Calculated properties

compound & symmetry & system & method & remark & result \\
\hline
monoclinic La$_{2}$ThGeNb$_{2}$O$_{12}$ & No. 15 & temperature: 600 & r2SCAN & - & lattice thermal conductivity along the most conductive direction at 600 K (BTE, r2SCAN) 1.58 W/m-K; average lattice thermal conductivity κ$_{L}$ at 600 K without isotope scattering (Boltzmann transport equation, r2SCAN) 1.46 W/m-K; r2SCAN BTE 4ph share of heat-carrying phonon scattering at T = 600 K 21.9 %; phonon mean free path at which the normalized cumulative κ$_{L}$ reaches 0.5 (BTE with r2SCAN, T = 600 K) 4.1 nm; r2SCAN phonon thermal conductivity in the a direction at 600 K from Boltzmann transport theory 1.57 W/m-K; component of the lattice thermal conductivity tensor along b at 600 K (DFT-r2SCAN, BTE) 1.37 W/m-K \\
monazite-type lanthanum orthovanadate & - & temperature: 600 & r2SCAN & - & lattice thermal conductivity along the most conductive direction at 600 K (BTE, r2SCAN) 1.62 W/m-K; average lattice thermal conductivity κ$_{L}$ at 600 K without isotope scattering (Boltzmann transport equation, r2SCAN) 1.44 W/m-K; r2SCAN BTE 4ph share of heat-carrying phonon scattering at T = 600 K 16.0 %; phonon mean free path at which the normalized cumulative κ$_{L}$ reaches 0.5 (BTE with r2SCAN, T = 600 K) 3.9 nm; r2SCAN phonon thermal conductivity in the a direction at 600 K from Boltzmann transport theory 1.32 W/m-K; component of the lattice thermal conductivity tensor along b at 600 K (DFT-r2SCAN, BTE) 1.39 W/m-K \\
triclinic Cr$_{2}$SiO$_{5}$ & No. 2 & temperature: 600 & r2SCAN & without scattering by spins & lattice thermal conductivity along the most conductive direction at 600 K (BTE, r2SCAN) 15.74 W/m-K; average lattice thermal conductivity κ$_{L}$ at 600 K without isotope scattering (Boltzmann transport equation, r2SCAN) 14.00 W/m-K; r2SCAN phonon thermal conductivity in the a direction at 600 K from Boltzmann transport theory 14.82 W/m-K; component of the lattice thermal conductivity tensor along b at 600 K (DFT-r2SCAN, BTE) 13.07 W/m-K; c-axis κ$_{lat}$ at 600 K from first-principles Boltzmann transport (r²SCAN) 14.01 W/m-K \\
rhombohedral Ba$_{6}$SrYb$_{2}$Al$_{6}$O$_{18}$ & No. 166 & temperature: 600 & r2SCAN & - & lattice thermal conductivity along the most conductive direction at 600 K (BTE, r2SCAN) 0.94 W/m-K; average lattice thermal conductivity κ$_{L}$ at 600 K without isotope scattering (Boltzmann transport equation, r2SCAN) 0.90 W/m-K; r2SCAN BTE 4ph share of heat-carrying phonon scattering at T = 600 K 25.0 %; phonon mean free path at which the normalized cumulative κ$_{L}$ reaches 0.5 (BTE with r2SCAN, T = 600 K) 4.1 nm; r2SCAN phonon thermal conductivity in the a direction at 600 K from Boltzmann transport theory 0.94 W/m-K; component of the lattice thermal conductivity tensor along b at 600 K (DFT-r2SCAN, BTE) 0.94 W/m-K \\